DFT results

low quartz (SiO2), P-on-Si substitution next to an O vacancy defect, charge 0, spin 1/2, about C1 symmetry, nucleus: O with 1 P at 1.60 Å and 1 Si at 1.63 Å, 3.43 Å from the atom with the most spin / PBEsol on HSE06 geometries / ¹⁷O isotropic hyperfine coupling constant: 1.58 MHz / ¹⁷O anisotropic HFCC A_aniso (A∥ = A_iso + 2A_aniso): -3.58 MHz / ¹⁷O quadrupole coupling constant: -7.22 MHz / net unpaired spin inside the atomic Voronoi polyhedron: 0.025 electrons
zinc-blende AlP (space group F-43m), Mo-on-Al substitution, with the pure elements as reservoirs / r2SCAN with HSE06 band edges (remark: not checked against measurements) / formation energy ΔEf with the Fermi level at the center of the bandgap: 2.66 eV / defect charge state q (EF at midgap): 1 e
CuAl2 (space group I4/mcm), Fe migration by the vacancy mechanism, on Al's site, paired with a vacancy of Al / r2SCAN (remark: not checked against measurements; an upper bound; a lower path may be missing; activation energies built on it missed their lab check) / in-plane migration barrier, (110) plane: 0.92 eV / upper bound on the 3D migration barrier: 1.11 eV / peak energy of the highest impurity–vacancy exchange step, measured from the most strongly bound impurity–vacancy pair: 0.69 eV
aqueous [In(C4H4O5)(H2O)3]⁺ ion, octahedral, singlet, ligand bound by 1 alcohol OH and 2 carboxyl O, protonated at coordinated alcohol O; ligand, in any protonation state: L-malate / ωB97M-V/SMD//B3LYP-D4 with no outer waters / energy of the highest occupied molecular orbital: -10.316 eV / orbital energy of the possibly diffuse LUMO: 0.056 eV / solvation energy ΔE_solv in implicit solvent: -559.7 kJ mol⁻¹ / dipole moment (origin at the center of mass): 26.18 D
amorphous In-Ga-Zn-O (In:Ga:Zn = 2:1:2), O atom (neighbours Zn at 1.90 Å (which has 4 O), Zn at 1.94 Å (4 O), In at 2.08 Å (4 O); 3.11 Å from the defect) at an O vacancy (charge +1; the missing O was bonded to 3 In; nearest metals In at 2.1 Å, In at 2.2 Å, In at 2.6 Å, In at 3.3 Å and Zn at 3.5 Å) / r2SCAN (remark: a learned potential made the glass; this form is never the stable one in HSE06) / l = 0 component of the spin population in the atom's PAW augmentation sphere: 0.005 electrons / p-orbital spin population in the atom's PAW sphere: 0.049 electrons
zinc-blende AlAs (space group F-43m), Hf on Al's site, charge +1, no free-carrier scattering, 1e20 defects/cm³ / PBEsol (partly with r2SCAN force constants) + T-matrix and Boltzmann transport (remark: the same calculation in r2SCAN missed its lab check on dopants that give free carriers; the defect's scattering is probably a little low) / mean defect scattering rate of 0.5 THz phonons: 0.15 ns⁻¹ / mean defect scattering rate of 1 THz phonons: 4.5 ns⁻¹ / mean defect scattering rate of 1.5 THz phonons: 180 ns⁻¹ / mean defect scattering rate of 2 THz phonons: 100 ns⁻¹ / mean defect scattering rate of 3 THz phonons: 67 ns⁻¹ / mean defect scattering rate of 4 THz phonons: 52 ns⁻¹
C2H4 on fluorinated monoclinic HfO2(001) with F_br at 7.6 nm⁻², coverage 0.95 per nm², intact / r2SCAN+rVV10 (remark: one of several forms of this termination; the surface is metastable, as it has a lower form) / net charge of the adsorbed species by Bader partitioning: 0.07 e / adsorption-induced change in vacuum level, ΔE_vac: -0.45 eV
reaction CH3CF3⁺(g) → CF3⁺(g) + CH3(g), parent molecule: 1,1,1-trifluoroethane / ωB97M-V//ωB97X-D3(BJ) (remark: not checked against measurements) / energy change on dissociation at 0 K: 1.09 eV
amorphous In-Ga-Zn-O (In:Ga:Zn = 1:1:4), O atom (bonded to 2 In and 2 Zn; 3.34 Å from the defect) at an O vacancy (charge 0; the missing O was bonded to 2 In and 2 Zn; nearest metals In at 1.8 Å, In at 2.2 Å, Zn at 2.4 Å, Zn at 3.0 Å and Zn at 3.4 Å) / r2SCAN (remark: such values missed their lab check; a learned potential made the glass; it may ionize in a larger cell) / ¹⁷O NMR quadrupolar coupling parameter C_Q: -2.04 MHz / ηQ: 0.67
t-ZrO2, Mn-on-Zr substitution, with the pure elements as reservoirs / r2SCAN with HSE06 band edges (remark: not checked against measurements) / formation energy ΔEf with the Fermi level at the center of the bandgap: 6.12 eV / defect charge state q (EF at midgap): -1 e
seventh intermediate in the aqueous cleavage of the Si-N bond of Si(OSiH3)(NH2)2-NHSiH3 (a cluster model of silicon oxynitride) by water (helped by H3PO4), 3 further explicit waters, etchant at 1 mol/L, associative path; at this point: adduct / B3LYP-D4/C-PCM / length of the Si–N bond to the leaving group: 1.975 Å
adsorbed BH on the (211) surface of rhodium, 1.07 nm² cell / rev-vdW-DF2 (remark: lies above a mixture of thinner and denser layers in rev-vdW-DF2) / average formation energy per adsorbate with respect to BH3 and H2 gases, 15.0 adsorbates/nm²: -1.89 eV
third transition state in the aqueous cleavage of the Si-Ge bond of SiHF2-GeH3 (a cluster model of SiGe) by F⁻, 3 further explicit waters, etchant at 1 mol/L, associative path; at this point: Si-Ge breaks / ωB97M-V/SMD//B3LYP-D4 / Wiberg bond index (WBI) for the Si-Ge bond to the departing group: 0.19 / IAO partial charge of the central Si: 1.72 e / partial charge on the leaving germanium from intrinsic atomic orbital analysis: -0.33 e
anatase-type TiO2 with Ti-site co-doping by 1 La and 1 Sb per 8 formula units, lowest arrangement found, stress-free, space group P1 / HSE06 on r2SCAN+rVV10 geometries (remark: not checked against measurements) / calculated band-gap energy: 3.6 eV
Pd2Be (space group I4/mmm), (100) top surface, current along [010], single crystal with fully diffuse surfaces / r2SCAN + a Boltzmann size-effect model (remark: not checked against measurements; its bulk resistivity comes from a calculation that missed its lab check) / line resistivity at 295 K (5 nm CD, aspect ratio 1): 15.0 μΩ-cm / line resistivity at 295 K (10 nm CD, aspect ratio 1): 9.12 μΩ-cm / line resistivity at 295 K (20 nm CD, aspect ratio 1): 6.03 μΩ-cm
the gas-phase dissociative ionization e⁻ + ZrF → Zr⁺ + F + 2 e⁻ / CCSD(T)//ωB97X-D3(BJ) (remark: not checked against measurements; a ground state's spin is unsure; an atom's spin-orbit lowering may be too small) / thermochemical threshold at 0 K: 13.06 eV
dissociation of adsorbed NO into adsorbed N and O on Si-terminated hexagonal MoSi2(10-11) / optB88-vdW//rev-vdW-DF2 (remark: the same calculation in rev-vdW-DF2 missed its lab check) / transition-state energy relative to the adsorbed reactant: 0.06 eV
Si(111) covered by 1 ML H (one per top Si atom), etch step (*Si)3SiH + HBr(g) → (*Si)3SiBr + H2(g) (HBr replacing H), 1.15 nm² cell / RPBE//r2SCAN+rVV10 (remark: not checked against measurements) / E_ads of the reactant prior to reaction (more negative = stronger binding): 0.05 eV / energy of reaction between the separated reactants and the separated products: -0.69 eV / ΔE from separated reactants to adsorbed products, prior to desorption: -0.69 eV / desorption energy of the product molecule: -0.01 eV
isolated neutral V–Zr atom pair, lowest electronic state found, classical scattering by the repulsive part of the potential, Zr striking V at rest, by laboratory energy / scalar-relativistic r2SCAN (remark: not checked against measurements) / nuclear stopping cross section per target atom at a projectile energy of 279 eV: 477 eV Å² / nuclear stopping cross section per target atom at a projectile energy of 837 eV: 919 eV Å² / nuclear stopping cross section per target atom at a projectile energy of 2791 eV: 1690 eV Å² / nuclear stopping cross section per target atom at a projectile energy of 8372 eV: 2540 eV Å²
amorphous InGaZnO4 with a low mass density of 5.24 g cm⁻³, O atom (of a hydroxyl; neighbours Zn at 1.97 Å (which has 5 O), In at 2.14 Å (6 O); H at 0.978 Å; 0.98 Å from the defect) at interstitial H (charge -1; as a hydroxyl; nearest metals Zn at 2.5 Å, In at 2.7 Å, In at 2.9 Å, Zn at 3.0 Å and In at 3.4 Å) / LAK ΔSCF on r2SCAN geometries (remark: a learned potential made the glass; the structure isn't a minimum in HSE06; it may ionize in a larger cell; metals trap two of the electrons, and in HSE06 such forms are almost never as stable as charge +1; without the cell's charged background, about 0.2 eV higher per unit of positive charge) / O 1s chemical shift in binding energy, referenced to the average of all O sites in the defect-free film: 0.12 eV
SrHfO3 with the perovskite structure, (001) film at +2% biaxial strain, space group Pnma / r2SCAN+rVV10 (remark: not checked against measurements) / effective coordination number (ECN) of hafnium: 6 / maximum hafnium offset with respect to its site in the ideal structure: 0.00 Å / maximum oxygen offset with respect to its site in the ideal structure: 0.45 Å
Zr-for-Al substitution at the (11-20) 180° domain wall of wurtzite-structure AlN, the armchair inversion boundary, charge +1, one defect per 107 Å² of wall, wall moving held flat / LDA on r2SCAN+rVV10 geometries (remark: not checked against measurements) / domain-wall motion barrier without the defect, for the same wall area: 1.946 eV
amorphous In-Ga-Zn oxide (In:Ga:Zn = 1:3:6), O atom (bonded to 2 Ga and 1 Zn; 3.08 Å from the defect) at an O vacancy holding one H (charge +1; as H on metal; the missing O was bonded to 1 Ga and 3 Zn; nearest metals Ga at 1.7 Å, Zn at 2.1 Å, Zn at 2.4 Å, Zn at 2.8 Å and Zn at 3.3 Å) / LAK on r2SCAN geometries (remark: such values missed their lab check; a learned potential made the glass) / ¹⁷O NMR quadrupolar coupling parameter C_Q: 5.05 MHz
TiSi2 (space group Fddd), antisite disorder, long-range order parameter 0.74, where 1 is ordered and 0 random / r2SCAN on PBEsol geometries / approximate Ti share of the projected DOS at the Fermi level: 81 % / approximate Si share of the projected DOS at the Fermi level: 19 %